Simulation summary

| Compound | Symmetry | Functional | Atomic volume [Å^3/atom] |
|---|---|---|---|
| Sc3AlN4 | Pmmn | r2SCAN | 10.7 |
| Mg3NiIn3Ge2 | P-62m | r2SCAN+rVV10 | 19.5 |
| CaPtCuGa2 | I-4m2 | PBEsol | 17.8 |
| Y2Ag2MgGa2 | C2/m | PBEsol | 20.6 |
| Ge3SiO8 | P2/m | PBEsol | 9.0 |
| CsRb3Mg4P4 | I4mm | r2SCAN | 27.4 |
| AlInGa2PSb3 | Pm | PBEsol | 27.9 |
| La3Ag2Al4 | C2/m | r2SCAN | 24.4 |